Simulation summary

Formula; System; Functional; Remark; Fermi-referenced Zr 3d binding energy of the solid minus the vacuum-referenced value for ZrF₄ gas [eV]
amorphous ZrO₂ capacitor with TiN(001) electrodes and 5.2 excess O atoms per nm²; "Zr atom (bonded to 5 O at 2.05 to 2.18 Å and 1 N at 2.72 Å; 2.4 Å from the defect's centre; 2.7 Å into the amorphous ZrO2 from the electrode's outer plane) at an O vacancy (1.9 Å into the amorphous ZrO2 from the electrode's outer plane) in a stack"; PBEsol ΔSCF on r²SCAN geometries; "atoms' shifts narrowly missed their lab check; one small model of the interface; a lower structure may be missing; a final state screened by an electron from the metal, up to 1 eV under the poorly screened one; the oxide's binding energies are probably too high"; -9.32